Sc2MoN2O2 (P-6m2), on the lattice of Y2MoN2O2
functional: PBEsol
magnetization M: 0.10 Bohr magnetons per atom